Simulation summary

gallium-doped P6₃mc ZnO with 2.08% substitution on the zinc sublattice (8.8×10²⁰ dopant atoms/cm³), periodic charge-neutral doping, pristine r2SCAN lattice constants, SOC not included; TASK on r²SCAN geometries (remark: not checked against measurements); n/N_D 1
C2/m β-Ga₂O₃ with 8.33% Sn-for-Ga substitution (3.2×10²¹ dopants per cm³), neutral impurity under periodic boundary conditions, site surrounded by 6 O, site-symmetry group m (C_s), cell held at the undoped r2SCAN lattice, without spin-orbit coupling; TASK on r²SCAN geometries (remark: not checked against measurements); n/N_D 1
ZnO (P63mc) with Si on 2.78% of the Zn sites (1.2×10²¹ cm⁻³), periodic array of neutral dopants, at the undoped r2SCAN lattice, no spin-orbit coupling; HSE06 on r²SCAN geometries (remark: not checked against measurements); n/N_D 2; calculated host E_g without dopants 2.514 eV
P-4m2 phase of Si₃Ge with arsenic substituted for 2.08% of its silicon atoms (7.5×10²⁰ dopants per cm³), ordered alloy, periodic array of neutral dopants, site beside 2 Si and 2 Ge, at the undoped r2SCAN lattice, site symmetry mm2, no spin-orbit coupling; HSE06 on r²SCAN geometries (remark: not checked against measurements; another form is close in energy, and other methods may prefer it); n/N_D 1
tellurium-doped Si₃Ge (P-4m2) with [Te_Si] = 1.5×10²¹ cm⁻³ (4.17% of that sublattice), ordered alloy, periodic array of neutral dopants, site beside 2 Si and 2 Ge, at the undoped r2SCAN lattice, site symmetry mm2, no spin-orbit coupling; DFT (r2SCAN) (remark: not checked against measurements; another form is close in energy, and other methods may prefer it); n/N_D 2
Zn-site-doped ZnO (P63mc, [In]/([In]+[Zn]) = 6.25%, N_In = 2.6×10²¹ cm⁻³), periodic charge-neutral doping, pristine r2SCAN lattice constants, SOC not included; TASK on r²SCAN geometries (remark: not checked against measurements); n/N_D 1
In₂O₃:Ge (Ia-3, 6.25% of In sites, [Ge] = 1.9×10²¹ cm⁻³), neutral dopants periodically arranged on sites of symmetry -3 with 6-fold oxygen coordination, undoped lattice constants from r2SCAN, SOC omitted; HSE06 on r²SCAN geometries (remark: not checked against measurements; another form is close in energy, and other methods may prefer it); n/N_D 1
silicon (space group Fd-3m) substitutionally doped with antimony to 9.2×10²⁰ atoms/cm³ (1.85 atomic percent), periodic charge-neutral doping, pristine r2SCAN lattice constants, SOC not included; DFT (r2SCAN) (remark: not checked against measurements); n/N_D 1
In₂O₃:Cl (Ia-3, 4.17% of O sites, [Cl] = 1.9×10²¹ cm⁻³), periodic charge-neutral doping, pristine r2SCAN lattice constants, SOC not included; HSE06 on r²SCAN geometries (remark: not checked against measurements); n/N_D 1; calculated host E_g without dopants 2.587 eV
fluorine-doped P6₃mc ZnO with 1.39% substitution on the oxygen sublattice (5.9×10²⁰ dopant atoms/cm³), periodic charge-neutral doping, pristine r2SCAN lattice constants, SOC not included; TASK on r²SCAN geometries (remark: not checked against measurements); n/N_D 1
silicon-doped P6₃mc GaN with 1.39% substitution on the gallium sublattice (6.1×10²⁰ dopant atoms/cm³), periodic charge-neutral doping, pristine r2SCAN lattice constants, SOC not included; DFT (r2SCAN) (remark: not checked against measurements); n/N_D 1
Zn-site-doped ZnO (P63mc, [Ti]/([Ti]+[Zn]) = 2.78%, N_Ti = 1.2×10²¹ cm⁻³), periodic charge-neutral doping, pristine r2SCAN lattice constants, SOC not included; HSE06 on r²SCAN geometries (remark: not checked against measurements; one dopant per cell can't show mixed charge states); n/N_D 2
Si₃Ge (space group P-4m2) with substitutional P occupying 2.08% of the Si sublattice (7.5×10²⁰ atoms/cm³), ordered alloy, periodic array of neutral dopants, site beside 4 Si, at the undoped r2SCAN lattice, site symmetry -42m, no spin-orbit coupling; LAK on r²SCAN geometries (remark: not checked against measurements; another form is close in energy, and other methods may prefer it); n/N_D 1
P42/mnm phase of SnO₂ containing 1.1×10²¹ phosphorus atoms per cm³ in place of 4.17% of its tin atoms, periodic charge-neutral doping, pristine r2SCAN lattice constants, SOC not included; LAK on r²SCAN geometries (remark: not checked against measurements); n/N_D 1
SnO₂ (P42/mnm) doped on the Sn site at an atomic ratio Ta/(Ta + Sn) = 2.08% (5.7×10²⁰ cm⁻³), periodic charge-neutral doping, pristine r2SCAN lattice constants, SOC not included; LAK on r²SCAN geometries (remark: not checked against measurements); n/N_D 1
GaAs (F-43m) with Si on 3.12% of the Ga sites (6.9×10²⁰ cm⁻³), periodic array of neutral dopants, at the undoped r2SCAN lattice, no spin-orbit coupling; LAK on r²SCAN geometries (remark: not checked against measurements); n/N_D 1
SiGe (F-43m) at a substitutional P doping level of 2.2×10²⁰ cm⁻³ (Ge-site dopant fraction x = 0.926%), ordered alloy, periodic dopants in charge state q = 0, undoped lattice parameters from r2SCAN, w/o SOC; DFT (r2SCAN) (remark: not checked against measurements); n/N_D 1
Zn-site-doped ZnO (P63mc, [Sc]/([Sc]+[Zn]) = 2.78%, N_Sc = 1.2×10²¹ cm⁻³), periodic charge-neutral doping, pristine r2SCAN lattice constants, SOC not included; TASK on r²SCAN geometries (remark: not checked against measurements); n/N_D 1
SiGe (F-43m) at a substitutional P doping level of 7.3×10²⁰ cm⁻³ (Ge-site dopant fraction x = 3.12%), ordered alloy, periodic dopants in charge state q = 0, undoped lattice parameters from r2SCAN, w/o SOC; HSE06 on r²SCAN geometries (remark: not checked against measurements); n/N_D 1; calculated host E_g without dopants 1.091 eV
3C-SiC (F-43m) at a substitutional Sb doping level of 7.6×10²⁰/cm³ (1.56% of Si sites), periodic charge-neutral doping, pristine r2SCAN lattice constants, SOC not included; DFT (r2SCAN) (remark: not checked against measurements); n/N_D 1
N-substituted 3C-SiC (F-43m) at a doping level of 3.0×10²¹ atoms/cm³ (6.25% of C lattice positions), periodic charge-neutral doping, pristine r2SCAN lattice constants, SOC not included; TASK on r²SCAN geometries (remark: not checked against measurements); n/N_D 1
SiGe (F-43m) with Bi on 1.56% of the Ge sites (3.7×10²⁰ cm⁻³), ordered alloy, periodic array of neutral dopants, at the undoped r2SCAN lattice, no spin-orbit coupling; LAK on r²SCAN geometries (remark: not checked against measurements); n/N_D 1
3C-SiC (F-43m) at a substitutional As doping level of 7.6×10²⁰/cm³ (1.56% of Si sites), periodic charge-neutral doping, pristine r2SCAN lattice constants, SOC not included; TASK on r²SCAN geometries (remark: not checked against measurements); n/N_D 1
heavily doped β-Ga₂O₃ (C2/m) in which Hf occupies 2.5% of the Ga positions (N_Hf = 9.5×10²⁰ cm⁻³), dopants: neutral and periodic, site neighbors: 6 O, lattice: undoped r2SCAN, SOC: off; HSE06 on r²SCAN geometries (remark: not checked against measurements); n/N_D 1; calculated host E_g without dopants 4.151 eV